formula & symmetry & method & atomic volume [A^3/atom] \\
\hline
TiRhAg$_2$ & I4/mmm & PBEsol & 15.3 \\